DFT results

Calculations on TiVSi₄ (P4/mmm) with r²SCAN yield a mean atomic volume of 13 Å3/atom.
With r2SCAN+rVV10, we obtain for Sc4Zr5S9 (P-6m2) a mean atomic volume of 18 Å3/atom.
With r2SCAN+rVV10, we obtain for ScSn3Bi5 (Pm) a mean atomic volume of 32 Å3/atom.
With r2SCAN+rVV10, we obtain for Y2GeTe4 (Imma) a mean atomic volume of 32 Å3/atom.
Calculations on Al₂Mo₄O₉ (C2/m) with r2SCAN+U yield a mean atomic volume of 12 Å3/atom.
With r²SCAN, we obtain for U₄Co₃Ni (R3m) a mean atomic volume of 15 Å3/atom.
Calculations on Li₃CoMnAlMo₂O₈ (C222) with r2SCAN+U yield a mean atomic volume of 10 Å3/atom.
Calculations on ScTiCN (R3m) with r²SCAN yield a mean atomic volume of 11 Å3/atom.
Calculations on Hf₂TaO₄H₄ (P2₁/m) with r²SCAN yield a mean atomic volume of 9 Å3/atom.
Calculations on Nb₂VO₅ (Cmcm) with r2SCAN+U yield a mean atomic volume of 11 Å3/atom.
Calculations on Ca₂AlAsO₆ (P2₁/c) with r²SCAN yield a mean atomic volume of 10 Å3/atom.
With r²SCAN, we obtain for W₆Ge (P4/nmm) a mean atomic volume of 16 Å3/atom.
With r2SCAN+rVV10, we obtain for LaNbV₂Se₅ (P1) a mean atomic volume of 21 Å3/atom.
With r²SCAN, we obtain for AgOF (P1̄) a mean atomic volume of 15 Å3/atom.
With r2SCAN+U, we obtain for Fe₄Mo₃O₁₄ (I4̄2m) a mean atomic volume of 11 Å3/atom.
Calculations on Ru₂Be₁₇ (R3̄m) with r²SCAN yield a mean atomic volume of 9 Å3/atom.